PET-MAD-S 1.6 (machine-learned potential) run on LaRu2Ga in Cmcm (remark: doubtful: it relaxed to a cell whose proportions differ from the given one's by over 8%) finished: ΔHf = -0.33 eV per atom
PET-OMat-S (machine-learned potential) run on intermetallic AuCuAgSn in Ama2 finished: incompressibility = 77 GPa
HSE06 hybrid DFT run on Sn3SeSTe in C2/c finished: theoretical E_gap = 0.00 eV
r2SCAN meta-GGA run on potassium hexafluorobromate in R-3m finished: atomic volume = 14.9 Å3/atom